quartz (silica) (P3221, #154), C_O–P_Si, charge 0, spin 1/2, about C1 symmetry, nucleus: O with 1 P at 1.58 Å and 1 Si at 1.65 Å, 2.64 Å from the atom with the most spin by r2SCAN on HSE06 geometries (remark: in a test radical the isotropic part was over 25% off the all-electron value) -> ¹⁷O Fermi contact term -7.99 MHz, axial component of the ¹⁷O hyperfine tensor, (A∥ − A_iso)/2 -6.15 MHz
IGZO (InGaZnO4) (P2/m, #10), Al_Ga–Zn_Ga, Ga and Zn ordered in rows, charge 0, spin 1/2, about Cs symmetry, nucleus: O with 1 Al at 1.88 Å and 3 In at 2.23 to 2.27 Å, 2.6 Å from the atom with the most spin by DFT-HSE06 -> ¹⁷O Fermi contact term -6.38 MHz, axial component of the ¹⁷O hyperfine tensor, (A∥ − A_iso)/2 -9.35 MHz, ¹⁷O NQCC -1.23 MHz, EFG asymmetry parameter η 0.65, atomic spin population (Voronoi partitioning) 0.052 electrons, integrated s spin density inside the atomic PAW sphere 0.001 electrons
rutile titanium dioxide (P42/mnm, #136), Fe_Ti, charge +2, spin 2, about Cs symmetry, nucleus: O with 3 Ti at 1.94 to 1.98 Å, 4.14 Å from the atom with the most spin, mean of 2 alike by r2SCAN on HSE06 geometries (remark: in a test radical the isotropic part was over 25% off the all-electron value) -> ¹⁷O Fermi contact term -1.16 MHz, axial component of the ¹⁷O hyperfine tensor, (A∥ − A_iso)/2 -1.12 MHz
corundum (alumina), O_i–O_i, charge +2, spin 1, about C1 symmetry, nucleus: O with 1 O at 1.31 Å and 1 Al at 1.79 Å, part of the defect, 3.4 Å from the atom with the most spin by DD-PBE0 on HSE06 geometries -> ¹⁷O Fermi contact term -25.8 MHz, axial component of the ¹⁷O hyperfine tensor, (A∥ − A_iso)/2 -49.8 MHz, ¹⁷O NQCC 14.6 MHz, atomic spin population (Voronoi partitioning) 0.538 electrons
monoclinic hafnium oxide, C_O, charge +3, spin 1/2, on the O site with 3 Hf at a mean 2.08 Å, about C1 symmetry, nucleus: O with 1 C at 1.40 Å and 3 Hf at 2.19 to 2.60 Å, 1.4 Å from the atom with the most spin by r2SCAN on HSE06 geometries (remark: in a test radical the isotropic part was over 25% off the all-electron value) -> ¹⁷O Fermi contact term -19.4 MHz, axial component of the ¹⁷O hyperfine tensor, (A∥ − A_iso)/2 -14.7 MHz
HfZrO4 (Pc), Cu on Hf's site, polar orthorhombic phase, Hf and Zr in alternate (001) planes, charge -1, spin 1, about C1 symmetry, nucleus: O with 2 Zr at 2.07 to 2.17 Å and 1 Hf at 2.15 Å, 2.44 Å from the atom with the most spin by DFT-HSE06 -> ¹⁷O Fermi contact term -6.09 MHz, axial component of the ¹⁷O hyperfine tensor, (A∥ − A_iso)/2 -3.72 MHz, ¹⁷O NQCC -1.70 MHz, EFG asymmetry parameter η 0.44, atomic spin population (Voronoi partitioning) 0.041 electrons, integrated s spin density inside the atomic PAW sphere 0.002 electrons
hafnon (hafnium silicate), V_O–V_O, charge -1, spin 1/2, about C1 symmetry, nucleus: O with 1 Si at 1.60 Å and 2 Hf at 2.05 to 2.58 Å, 2.58 Å from the atom with the most spin by DD-PBE0 on HSE06 geometries (remark: this charge is never the stable one) -> ¹⁷O Fermi contact term -12.4 MHz, axial component of the ¹⁷O hyperfine tensor, (A∥ − A_iso)/2 -1.28 MHz, ¹⁷O NQCC -3.16 MHz, atomic spin population (Voronoi partitioning) 0.013 electrons
monoclinic zirconia (P21/c, #14), F_i–H_i, charge +1, spin 1/2, about C1 symmetry, nucleus: O with 1 F at 2.14 Å, 3 Zr at 2.19 to 2.23 Å and 1 O at 2.25 Å, with the most spin by r2SCAN on HSE06 geometries (remark: in a test radical the isotropic part was over 25% off the all-electron value) -> ¹⁷O Fermi contact term -103 MHz, axial component of the ¹⁷O hyperfine tensor, (A∥ − A_iso)/2 -110 MHz
sinoite (disilicon dinitride oxide), N_O–V_O, charge +2, spin 1/2, about Cs symmetry, nucleus: O with 2 Si at 1.61 to 1.63 Å, 5.18 Å from the atom with the most spin, mean of 2 alike by r2SCAN on HSE06 geometries (remark: in a test radical the isotropic part was over 25% off the all-electron value) -> ¹⁷O Fermi contact term -3.06 MHz, axial component of the ¹⁷O hyperfine tensor, (A∥ − A_iso)/2 -0.56 MHz
argutite (germanium dioxide), V_Ge, charge 0, spin 1, about Cs symmetry, nucleus: O with 2 Ge at 1.78 Å, 2.21 Å from the atom with the most spin, mean of 2 alike by DD-PBE0 on HSE06 geometries (remark: a lower, rearranged state exists; the state is in doubt; the ground state is unsure) -> ¹⁷O Fermi contact term -27.3 MHz, axial component of the ¹⁷O hyperfine tensor, (A∥ − A_iso)/2 -6.72 MHz, ¹⁷O NQCC 6.85 MHz, atomic spin population (Voronoi partitioning) 0.083 electrons
wurtzite ZnO (P63mc), Cu on Zn's site next to N on O's site, charge +2, spin 1, about Cs symmetry, nucleus: O with 4 Zn at 1.94 to 1.97 Å, 2.89 Å from the atom with the most spin, mean of 2 alike by DD-PBE0 on HSE06 geometries -> ¹⁷O Fermi contact term -1.88 MHz, axial component of the ¹⁷O hyperfine tensor, (A∥ − A_iso)/2 -1.16 MHz, ¹⁷O NQCC 0.65 MHz, atomic spin population (Voronoi partitioning) 0.012 electrons